Computed values

PET-MAD corrected by r2SCAN, by classical dynamics gives NaH (sodium hydride) (Fm$\bar{3}$m, no. 225) (element: H, temperature: 600, vacancies: 2) an Arrhenius barrier E$_{act}$ for H diffusion at a vacancy fraction of 2% on H sites, by MD with a DFT-corrected force field of 0.65 eV.

HSE06 predicts that BaAg$_{2}$S$_{2}$ (barium silver sulfide) (P$\bar{3}$m1, no. 164) has a calculated electronic band gap of 2.00 eV.

HSE06 predicts that intermetallic SrMg$_{2}$Bi$_{2}$ (P$\bar{3}$m1, no. 164) has a calculated electronic band gap of 1.13 eV.

VASP (PBE) and PyCCE gives 3C-SiC:NV⁻ (2.7% C-13, 7% Si-29) at an applied strain of (+2, +2, +2)% an isotropic part of the ¹³C hyperfine tensor at C1 of 34.2 MHz, a nuclear-spin quantum memories per color center of 0.956, a spin dephasing time T$_{2}$* of 1.54 µs and a Hahn-echo coherence time T$_{2}$ of 1.02 ms.

r2SCAN+rVV10 predicts that LaCu2Ge2 (I4/mmm) has a magnetic moment of 0.00 μB per atom.

vdW-DF-cx predicts that PbAc$_{2}$I$_{2}$ (lead actinium iodide) (P$\bar{3}$m1, no. 164) has a cell volume per atom of 43.4 Å³ per atom.

r2SCAN+rVV10 gives Mo$_{5}$GeB$_{2}$ (I4/mcm, no. 140) a cell volume per atom of 12.8 Å³ per atom.

RPBE gives the (010) surface of Ir4In3GaB2 (C2) a RPBE activation energy for H$_{2}$ dissociation from the gas phase of 0.50 eV, a RPBE transition-state energy for H$_{2}$ dissociation of 0.50 eV and a RPBE dissociative adsorption energy of H$_{2}$ (adjacent fragments) of -0.25 eV.

GW (G0W0 from r2SCAN) gives AlAsO$_{4}$ (Cmmm, no. 65) a calculated electronic band gap of 4.51 eV.

r2SCAN gives CsScInF$_{7}$ (cesium scandium indium fluoride) (Pmma, no. 51) an E$_{f}$ of -3.47 eV per atom.

r2SCAN predicts that the (100) surface of half-Heusler MgCuSb (F-43m) has a surface energy γ of 0.89 J/m^2.

VASP (PBEsol with hybrid band edges) predicts that germanium-doped GaAs containing 50 mol% GaSb, with a dopant concentration of 10^19.5 cm⁻³, grown at 550 °C and anion share 0.3 has a base-10 logarithm of the hole concentration per cm³ of 18.88, a common logarithm of the compensating charge per cubic centimetre of 19.08, a base-10 logarithm of the equilibrium solubility in cm⁻³ of 19.71 and a supersaturation expressed as a chemical potential difference of -0.0349 eV.

r2SCAN gives the (001) surface of TbTc2Si2 (I4/mmm) a surface energy γ of 1.72 J/m^2.

r2SCAN+rVV10 gives Ag3BO3 (R32) a magnetic moment of 0.00 μB per atom.

r2SCAN+rVV10 predicts that the vacancy-ordered double perovskite PdK$_{2}$Cl$_{6}$ (111) surface has an ionisation energy I at the semilocal level of 7.09 eV and a semilocal electron affinity χ = E$_{vac}$ − E$_{C}$ of 5.77 eV.

r2SCAN+rVV10 predicts that Cd$_{2}$PO$_{5}$H (P2$_{1}$/m, no. 11) has a cell volume per atom of 12.1 Å³ per atom.

HSE06, with the vacuum from r2SCAN+rVV10 predicts that the phase II PCl$_{5}$ (100) surface has a HSE06 ionisation potential (IP) of 7.37 eV and a HSE06 electron affinity of the most stable surface of 4.05 eV.

r2SCAN+rVV10 gives TlScSe$_{2}$ (thallium scandium selenide) (R$\bar{3}$m, no. 166) an E$_{f}$ of -1.46 eV per atom.

r2SCAN gives Os$_{3}$IrB$_{4}$ (osmium iridium boride) (Amm2, no. 38) a calculated electronic band gap of 0.00 eV.

Our DFT code (PBE) predicts that Al$_{3}$Li with 2.4% V substituted for Li has an APB energy on the glide plane of 142 mJ/m², an APB energy on the cross-slip plane of 69 mJ/m² and a lattice parameter change on solute addition of -0.452 %.

r2SCAN predicts that perovskite SnCdO$_{3}$ has a mass density of 7.65 g/cm^3, an energy relative to competing phases of 9 meV atom⁻¹ and an E$_{coh}$ of 4.21 eV per atom. Experimentally, SnCdO3 (Pnma) has a density of 7.615 g/cm³ (perovskite type, X-ray cell volume).

PBE predicts that PtBe (P63/mmc) has an E$_{f}$ of -0.55 eV per atom.

r2SCAN+rVV10 predicts that the intermetallic LiRaPt$_{2}$Al$_{2}$ (01$\bar{1}$2) surface (P$\bar{3}$m1, no. 164) has a work function Φ of 3.38 eV.

HSE06 (33% exact exchange in cubic BN) defect energies in mass action gives cubic BN, doped with 10^18.7 cm⁻³ Be, grown at 1700 °C with anion share 1 and 10^−3.5 bar of hydrogen, annealed at 575 °C (remark: hydrogen from H2 or its compound with the anion, whichever gives it the lower chemical potential; in holes, at the solubility limit) a log₁₀ of the upper limit on doping in cm⁻³ of 17.36.